InSnCu<sub>2</sub> [P-3m1, No. 164], P-3m1 atomic arrangement with 75% mixed pairs | r2SCAN+SOC (remark: doubtful: it includes the strain energy of another functional's geometry) | energy difference ΔE with respect to the P-3m1 arrangement having 50% dissimilar-atom pairs: -2.461 meV per atom
ordered In<sub>0.5</sub>Sc<sub>0.5</sub>N [P-6m2, No. 187] | HSE06 | energy difference ΔE with respect to the P-3m1 arrangement having 50% dissimilar-atom pairs: 23.85 meV per atom